DFT results

Crystal, Space group, Case, Theory, Remark, Result
SiBr₂Cl adsorbed on the Si-terminated NbSi₂(101̄2) surface, -, -, r2SCAN+rVV10//rev-vdW-DF2, "the same calculation in rev-vdW-DF2 missed its lab check; some starts fell apart, so it may be short-lived", "E_form using HCl, SiH₄, HBr and H₂ gases as references -3.44 eV"
CCHCHC(C)CHC adsorbate on Rh(211), -, -, rev-vdW-DF2, -, adsorbate net charge from Bader charge analysis -0.93 e; Δφ on adsorption at 1.07 nm² per adsorbate -0.61 eV; highest harmonic vibrational frequency of the adsorbate 3070 cm⁻¹
PbAgLi₂, "F4̄3m, no. 216", r2SCAN-relaxed structure, PBEsol + Boltzmann transport with a constant mean free path, the same calculation in r2SCAN missed its lab check, "ordinary Hall effect (OHE) coefficient at 295 K (weak field, negative for electrons) 2.34 ×10⁻¹⁰ m³/C"
gaseous vinyltrimethylsilane (SiMe3(vinyl)), -, "Si atom (bonded to 4 C), single molecule in vacuum", r2SCAN+rVV10, -, bonded Si–C distance 1.87 Å
Si–N bond cleavage by HF₂⁻ at SiF₂-NH in the SiF₂NH(SiH₂NH)₂ ring (silicon nitride cluster model) in aqueous solution, -, "3 additional explicit water molecules, 1 M etchant, associative mechanism", ωB97M-V/SMD//B3LYP-D4, this method missed its lab check, E_el(product complex) − E_el(separated reactants) -167.6 kJ mol⁻¹
one Cr atom on free-standing monolayer 1H-MoSe2 with a vacancy of one Mo and all its six Se neighbours, -, -, r2SCAN+rVV10, not checked against measurements; the empty opening is metastable; assumes that the spin changes freely; leaving the opening costs more; a lower state that displaces an atom of the sheet isn't counted, penetration barrier through the sheet from the most stable site 0.38 eV
rutile cell of 16 TiO₂ formula units with 2 Ti replaced with Al and 1 O atom removed, -, "most stable configuration found, (110)-oriented film, +2% in-plane biaxial strain, Cm symmetry", DD-PBE0 on r2SCAN+rVV10 geometries, not checked against measurements; the rutile cell can't hold a distortion that may lower it; for one orientation of the dopants, computed band gap 3.33 eV
"Si(100)-(2×1) with every dimer capped by one NH₂ and one H, the NH₂ groups aligned on one side of the row", -, "Hf atom (in Cl3Hf; bonded to 3 Cl, and to 2 N of the surface) of the adsorbed product of the step N-H* + HfCl4 → N-HfCl3* + HCl, at a coverage of 0.85/nm²", PBEsol ΔSCF on r2SCAN+rVV10 geometries, "its lab check passed, but had no case like this; its calibration, in a metal, may not carry over; the product may have lower forms; less sure, as electrons probably drifted into a level that the hole pulls down; less sure for a transition metal in a compound", Hf 4f7/2 XPS binding energy referred to the vacuum level of the surface before adsorption and calibrated to a single measured peak 20.38 eV